First-principles data

## ordered BaSe0.25Te0.75 (Cmmm)
DFT-HSE06 results
remark: without LO-TO splitting
highest zone-center phonon frequency: 121 cm-1

## V2TaMoSi4 (Pmm2)
DFT (LDA) results
theoretical band gap: 0.0 eV

## VMnRu2 (P4/mmm)
AM05 results
net magnetic moment: 0.9 μB/atom

## lithium thioantimonate (P-43m), +1% (001) biaxial strain, out-of-plane dimension fixed
DFT-r2SCAN results
remark: without LO-TO splitting
highest zone-center phonon frequency: 386 cm-1